Calculated properties

According to GGA-PBEsol, wurtzite Al0.67Sc0.33N with Mg on 4.17% of the cation sites and Ti on 4.17% of the cation sites (stress-free, one quasi-random Al28Sc16Ti2Mg2N48 cell, single domain) (remark: not checked against measurements) has a second-order elastic constant C11 of 285 GPa, a second-order elastic constant C12 of 149 GPa, a second-order elastic constant C13 of 133 GPa, a second-order elastic constant C33 of 161 GPa and a second-order elastic constant C44 of 96 GPa.
At the HSE06 level, La-doped wurtzite Al0.83Sc0.17N with La on 8.33% of cation sites (fully relaxed, single Al36Sc8La4N48 SQS, single domain) (remark: not checked against measurements) shows a second-order elastic constant C11 of 288 GPa, a second-order elastic constant C12 of 141 GPa, a second-order elastic constant C13 of 116 GPa, a second-order elastic constant C33 of 253 GPa and a second-order elastic constant C44 of 87 GPa.
At the LDA level, wurtzite GaN with B on 4.17% of the cation sites (stress-free, one quasi-random Ga46B2N48 cell, single domain) (remark: not checked against measurements) shows a second-order elastic constant C11 of 376 GPa, a second-order elastic constant C12 of 140 GPa, a second-order elastic constant C13 of 102 GPa, a second-order elastic constant C33 of 420 GPa and a second-order elastic constant C44 of 100 GPa.
According to r²SCAN, wurtzite AlN alloyed with Ca and Hf at 8.33% and 8.33% of the cation sites, respectively ((0001) film, 0% biaxial strain, one Al40Ca4Hf4N48 SQS, single-domain) (remark: not checked against measurements) has a second-order elastic constant C11 of 330 GPa, a second-order elastic constant C12 of 137 GPa, a second-order elastic constant C13 of 115 GPa, a second-order elastic constant C33 of 290 GPa and a second-order elastic constant C44 of 102 GPa.
According to LDA, polar orthorhombic (Pca21) HfO2 with B on 6.25% of the cation sites and compensating vacancies on 1.56% of the O sites (mechanically free, single Hf30B2O63 SQS, monodomain, long axis as 1, polarization as 3, sign of P taken from the fluorite reference) (remark: not checked against measurements) has a second-order elastic constant C11 of 378 GPa, a second-order elastic constant C22 of 380 GPa, a second-order elastic constant C33 of 388 GPa, a second-order elastic constant C23 of 134 GPa, a second-order elastic constant C13 of 131 GPa and a second-order elastic constant C12 of 147 GPa.
According to LDA, Y-doped wurtzite Ga0.75Sc0.25N with Y on 4.17% of cation sites (fully relaxed, single Ga34Sc12Y2N48 SQS, single domain) (remark: not checked against measurements) has a second-order elastic constant C11 of 289 GPa, a second-order elastic constant C12 of 146 GPa, a second-order elastic constant C13 of 125 GPa, a second-order elastic constant C33 of 243 GPa and a second-order elastic constant C44 of 75 GPa.
According to r²SCAN, Ga-doped wurtzite Al0.67Sc0.33N with Ga on 16.7% of cation sites ((0001) film, +1% biaxial strain, one Al24Sc16Ga8N48 SQS, single-domain) (remark: not checked against measurements) has a second-order elastic constant C11 of 296 GPa, a second-order elastic constant C12 of 139 GPa, a second-order elastic constant C13 of 126 GPa, a second-order elastic constant C33 of 197 GPa and a second-order elastic constant C44 of 102 GPa.
According to LDA, In-doped wurtzite GaN with In on 41.7% of cation sites (fully relaxed, single Ga28In20N48 SQS, single domain) (remark: not checked against measurements) has a second-order elastic constant C11 of 293 GPa, a second-order elastic constant C12 of 127 GPa, a second-order elastic constant C13 of 101 GPa, a second-order elastic constant C33 of 321 GPa and a second-order elastic constant C44 of 72 GPa.
At the HSE06 level, polar orthorhombic (Pca21) ZrO2 with In on 6.25% of the cation sites and compensating vacancies on 1.56% of the O sites (mechanically free, single Zr30In2O63 SQS, monodomain, long axis as 1, polarization as 3, sign of P taken from the fluorite reference) (remark: not checked against measurements) shows a second-order elastic constant C11 of 337 GPa, a second-order elastic constant C22 of 392 GPa, a second-order elastic constant C33 of 394 GPa, a second-order elastic constant C23 of 132 GPa, a second-order elastic constant C13 of 102 GPa and a second-order elastic constant C12 of 133 GPa.
According to LDA, polar orthorhombic (Pca21) HfO2 with Sc on 6.25% of the cation sites and compensating vacancies on 1.56% of the O sites (biaxially strained (+2%) (001) film, one Hf30Sc2O63 special quasi-random supercell, monodomain state, direction 1 the long axis and direction 3 the polar axis, with P measured from fluorite) (remark: not checked against measurements) has a second-order elastic constant C11 of 325 GPa, a second-order elastic constant C22 of 381 GPa, a second-order elastic constant C33 of 364 GPa, a second-order elastic constant C23 of 119 GPa, a second-order elastic constant C13 of 101 GPa and a second-order elastic constant C12 of 110 GPa.
According to GGA-PBEsol, wurtzite AlN with Sc on 33.3% of the cation sites, with the dopants filling whole columns along c (stress-free, Al32Sc16N48 cell, single domain) has a second-order elastic constant C11 of 298 GPa, a second-order elastic constant C12 of 148 GPa, a second-order elastic constant C13 of 131 GPa, a second-order elastic constant C33 of 203 GPa and a second-order elastic constant C44 of 96 GPa.
At the r2SCAN+rVV10 level, La-doped wurtzite Al0.67Sc0.33N with La on 16.7% of cation sites ((0001) film, -3% biaxial strain, one Al24Sc16La8N48 SQS, single-domain) (remark: not checked against measurements) shows a second-order elastic constant C11 of 202 GPa, a second-order elastic constant C12 of 130 GPa, a second-order elastic constant C13 of 115 GPa, a second-order elastic constant C33 of 230 GPa and a second-order elastic constant C44 of 47 GPa.
At the r2SCAN+rVV10 level, orthorhombic Pca2_1 HfO2 with Al and Ti on 6.25% and 3.12% of the cation sites and compensating V_O on 1.56% of the O sites (mechanically free, single Hf29Al2TiO63 SQS, monodomain, long axis as 1, polarization as 3, sign of P taken from the fluorite reference) (remark: not checked against measurements) shows a second-order elastic constant C11 of 323 GPa, a second-order elastic constant C22 of 400 GPa, a second-order elastic constant C33 of 407 GPa, a second-order elastic constant C23 of 134 GPa, a second-order elastic constant C13 of 99 GPa and a second-order elastic constant C12 of 132 GPa.
According to GGA-PBEsol, scandium-doped wurtzite AlN (25% of cation sites) with dopants filling consecutive basal planes in turn (relaxed lattice, Al36Sc12N48 simulation cell, single ferroelectric domain) has a second-order elastic constant C11 of 316 GPa, a second-order elastic constant C12 of 121 GPa, a second-order elastic constant C13 of 119 GPa, a second-order elastic constant C33 of 284 GPa and a second-order elastic constant C44 of 64 GPa.
According to LDA, wurtzite Al0.75Sc0.25N alloyed with Mg and Hf at 4.17% and 4.17% of the cation sites, respectively (fully relaxed, single Al32Sc12Hf2Mg2N48 SQS, single domain) (remark: not checked against measurements) has a second-order elastic constant C11 of 310 GPa, a second-order elastic constant C12 of 154 GPa, a second-order elastic constant C13 of 138 GPa, a second-order elastic constant C33 of 204 GPa and a second-order elastic constant C44 of 99 GPa.
At the LDA level, Y-doped wurtzite GaN with Y on 16.7% of cation sites (fully relaxed, single Ga40Y8N48 SQS, single domain) (remark: not checked against measurements) shows a second-order elastic constant C11 of 290 GPa, a second-order elastic constant C12 of 137 GPa, a second-order elastic constant C13 of 119 GPa, a second-order elastic constant C33 of 284 GPa and a second-order elastic constant C44 of 75 GPa.